DFT-HSE06 predicts that Ga5AsSb4 (No. 82) has a calculated E_gap of 0.86 eV. Measurements on GaAs0.2Sb0.8 (alloy, F-43m) find a band gap of 0.68 eV (polycrystal, 300 K, optical).
DFT-r2SCAN gives hafnium silicate (HfSiO4) (No. 65) (+1.2% (010) biaxial strain) a conduction-band effective mass of 0.53 m_e.
LAK predicts that K2AgMnBr6 (No. 12) (magnetic ordering: ferromagnetic) has a largest single-site spin moment (m_max) of 4.149 μ_B.
PET-MAD-S 1.6 (machine-learned potential) predicts that Mg3HgZn4Se8 (No. 156) (-1% (0001) biaxial strain) has a ΔE vs. the undeformed cell of 1.554 meV atom⁻¹ and an average of the two in-plane principal stresses (tension taken as positive) of -1.009 GPa.
optB88-vdW predicts that CaZn (P4/mmm) has a ΔH_f of -0.27 eV per atom.
DFT-r2SCAN gives calcium titanate-type magnesium aluminate (under biaxial strain of +3.6% in the (001) plane, other dimensions fixed) a calculated minimum direct band gap of 5.413 eV.
DFT-HSE06 predicts that Au3CuSn3 (No. 148) has a calculated E_gap of 0.00 eV.
PET-OMat-S (machine-learned potential) gives In2Al5P3Bi4 (R3m) a lowest q = 0 optical phonon frequency ν_opt (minus sign if imaginary) of 20.07 cm⁻¹.
DFT-PBEsol predicts that a two-dimensional (2D) nanosheet of Ta3TeSeS4 (remark: doubtful) has a density of states within about 0.2 eV of the Fermi energy of 0.545 states/eV per atom.
DFT-HSE06 predicts that In3Al3P4As2 (No. 156) (+1% (0001) biaxial strain) has a calculated E_gap of 1.76 eV.
SCAN+rVV10 predicts that YFe2O6 (No. 162) has an average volume per atom of 10.9 A^3/atom.
DFT-PBEsol predicts that rock-salt rubidium fluoride (No. 225) (+1% strain applied along the [001] axis) has a static dielectric constant ε_0 of 7.0. As measured, unstrained RbF (NaCl structure, Fm-3m) has a static permittivity of 6.5 (300 K, 500 Hz to 20 MHz).